| compound | symmetry | system | functional | remark | result |
|---|---|---|---|---|---|
| Ru3Cu3Al2 intermetallic | R-3m | lattice fixed to that of Ag3Cu3Al2 | r2SCAN meta-GGA | - | DOS within ~0.2 eV of E_F 0.795 states/eV per atom |
| CuGe2 (copper germanide) | I4/mcm | initial structure: Fmmm | GGA-PBE | - | DOS within ~0.2 eV of E_F 0.350 states/eV per atom |
| Ba2PbTiO6 (barium lead titanium oxide) | P4/mmm | - | GGA-PBEsol | doubtful | DOS within ~0.2 eV of E_F 0.039 states/eV per atom |
| BrPV | P-6m2 | - | GGA-PBE | doubtful | DOS within ~0.2 eV of E_F 0.602 states/eV per atom |
| CoTi intermetallic | Pm-3m | lattice fixed to that of CoFe | r2SCAN+rVV10 | doubtful | DOS within ~0.2 eV of E_F 0.621 states/eV per atom; spin polarization near the Fermi level 67.53 %; maximum local spin moment 1.066 Bohr magnetons |
| WTiSi2 | Pmc21 | +2% uniaxial strain along [001] | GGA-PBEsol | - | DOS within ~0.2 eV of E_F 0.728 states/eV per atom; E_strain 2.832 meV per atom; σ (uniaxial, tension positive) 3.172 GPa |
| TiNbGe2Si2 | C2 | -0.8% biaxial strain in the (100) plane | revPBE | - | DOS within ~0.2 eV of E_F 0.286 states/eV per atom |
| Ca2MgPbGe2 (calcium magnesium lead germanide) | P-4m2 | (110) plane strained biaxially by +2.4%, remaining dimensions unchanged | GGA-PBE | doubtful | DOS within ~0.2 eV of E_F 0.182 states/eV per atom |
| NbSeTe | P-6m2 | +1.5% shear, axes [11-20] and [0001] | PBE+D3(BJ) | - | DOS within ~0.2 eV of E_F 1.070 states/eV per atom; E_strain 0.171 meV per atom; τ 0.166 GPa |
| BaCaAl7Ga intermetallic | P2 | -1% biaxial strain parallel to (010) | GGA-PBE | doubtful | DOS within ~0.2 eV of E_F 0.241 states/eV per atom |
| V2HfSi | Fm-3m | +3% uniaxial strain along [001] | GGA-PBEsol | doubtful | DOS within ~0.2 eV of E_F 0.966 states/eV per atom; Fermi velocity averaged over the Fermi surface 1.939 10⁵ m/s; E_strain 1.644 meV per atom; σ (uniaxial, tension positive) 1.250 GPa |
| MnFeCo6 intermetallic | P4/mmm | +2.4% biaxial strain parallel to (100) | GGA-PBEsol | - | DOS within ~0.2 eV of E_F 1.575 states/eV per atom; maximum local spin moment 2.546 Bohr magnetons; E_strain 9.041 meV per atom; average in-plane stress (tensile positive) 5.583 GPa |